First-principles data

## Pb₃PtSr (I4mm), at 5 GPa
rev-vdW-DF2 results
volume: 28.5 Å³ per atom